Simulation summary

## CdCl2O2Pb2 (C2/m, No. 12)
DFT-HSE06 results
computed VBM–CBM gap: 3.35 eV

## Ag2BaSe4Si (I222, No. 23)
DFT-HSE06 results
computed VBM–CBM gap: 1.31 eV
expt.: Ag2BaSe4Si (tetragonal, I-42m): band gap 1.83 eV